Calculated properties

PdGa2 (No. 140)
functional: r2SCAN meta-GGA
density of states N(E) averaged over approximately EF ± 0.2 eV: 0.355 states/eV per atom

Sr2Rh3Zn (R-3m), on the lattice of La2Rh3Zn
functional: AM05+SOC
density of states N(E) averaged over approximately EF ± 0.2 eV: 0.778 states/eV per atom

MgTaAu2 (No. 139), on the lattice of MgTaIr2
functional: GGA-PBEsol
density of states N(E) averaged over approximately EF ± 0.2 eV: 0.519 states/eV per atom
mean magnitude of the group velocity on the Fermi surface: 5.251 10⁵ m/s
orientationally averaged unscreened plasma frequency: 5.335 eV
bare in-plane plasma frequency ωp,ab: 5.633 eV
Drude plasma energy ħω_p along the c axis: 4.680 eV
directionally averaged resistivity–mean free path product: 10.19 10⁻¹⁶ Ω m²

Mo2ReSSe5 (No. 8)
functional: HSE06+D3(BJ)
density of states N(E) averaged over approximately EF ± 0.2 eV: 0.310 states/eV per atom

MoRuIrO6 (No. 156), +1% biaxial strain in the (0001) plane
functional: GGA-PBEsol
density of states N(E) averaged over approximately EF ± 0.2 eV: 0.274 states/eV per atom
near-EF spin polarization: -1.66 %
largest on-site spin moment: 1.239 Bohr magnetons
strain-induced change in total energy: 3.093 meV/atom
average in-plane stress (tensile positive): 5.181 GPa

LaCu2AsP (No. 107)
functional: r2SCAN meta-GGA
density of states N(E) averaged over approximately EF ± 0.2 eV: 0.324 states/eV per atom
orientationally averaged unscreened plasma frequency: 4.282 eV
bare in-plane plasma frequency ωp,ab: 3.572 eV
Drude plasma energy ħω_p along the c axis: 5.429 eV
directionally averaged resistivity–mean free path product: 18.28 10⁻¹⁶ Ω m²
(ρλ)_ab: 24.34 10⁻¹⁶ Ω m²

CaMgAu2 (No. 123)
functional: HSE06 hybrid DFT
density of states N(E) averaged over approximately EF ± 0.2 eV: 0.358 states/eV per atom
mean magnitude of the group velocity on the Fermi surface: 8.757 10⁵ m/s
G_VRH: 25.20 GPa
VRH Young's modulus: 66.70 GPa
elastic constant C11: 78.44 GPa
elastic constant C12: 54.95 GPa

TaC (No. 189)
functional: GGA-PBEsol
density of states N(E) averaged over approximately EF ± 0.2 eV: 0.600 states/eV per atom